Calculations on Pt2NbSSe5 (space group P3m1, #156) (P = 2 GPa) with r2SCAN+D3(BJ) yield a relative change in volume ΔV/V_0 of -5.065 %.

With r2SCAN, we obtain for Co3Ru2Si10 (space group R-3m, #166) (P = 5 GPa) a relative change in volume ΔV/V_0 of -2.417 %.

With HSE06+D3, we obtain for β-gallium(II) sulfide (P = 2 GPa) a relative change in volume ΔV/V_0 of -5.993 %.

Calculations on silver indium telluride (AgInTe2) (space group I-42d, #122) (P = 2 GPa) with HSE06 yield a relative change in volume ΔV/V_0 of -4.448 %.

With HSE06, we obtain for chalcopyrite zinc germanium arsenide (P = 0.5 GPa) a relative change in volume ΔV/V_0 of -0.688 %.

Calculations on Fe2Si (space group P-62m) (at 6 GPa) with PBEsol yield a relative change in volume ΔV/V_0 of -4.909 %.

Calculations on NaLiSc2S4 (space group P3m1) (at 4 GPa) with HSE06 yield a relative change in volume ΔV/V_0 of -5.973 %.

With HSE06, we obtain for Na3Ba3As2Bi (space group P-62m, #189) (P = 3 GPa) a relative change in volume ΔV/V_0 of -8.045 %.

Calculations on phosphorus pentaiodide (PI5) (space group P4/nmm, #129) (P = 4 GPa) with r2SCAN+D3(BJ) yield a relative change in volume ΔV/V_0 of -16.25 %.

With r2SCAN+D3(BJ), we obtain for Hf2Zr2NbS10 (space group P3m1) (at 2 GPa) a relative change in volume ΔV/V_0 of -4.762 %.

Calculations on Ta2Y3N5O2 (space group I4/mmm, #139) (P = 10 GPa) with HSE06 yield a relative change in volume ΔV/V_0 of -4.058 %.

Calculations on Hf2Ti2Cr3N7 (space group R3m) (at 3 GPa) with PBEsol yield a relative change in volume ΔV/V_0 of -1.056 %.